## ordered Hf0.5Ti0.5S3 (Pm, no. 6), sheet, 1-layer slab
PBE+D3(BJ) results
mean distance to the nearest neighbour: 2.301 Å
height between the outermost atoms: 5.786 Å
lattice constant a: 3.485 Å
lattice constant b: 4.996 Å

## CsCl-type CuZr
EAM (force field) results
volume: 16.2 Å³ per atom

## MoWO6 (P4mm), neutral O vacancy (next to 1 Mo), 32-atom cell
DFT-PBE results
remark: doubtful
net spin moment of the cell: 0.444 μB
largest spin moment on one atom: 0.162 μB

## Ga3P2Sb (P3m1, no. 156), (11-20) surface plane, 4.0 Å thick layer
DFT (LDA) results
surface energy: 0.61 J/m²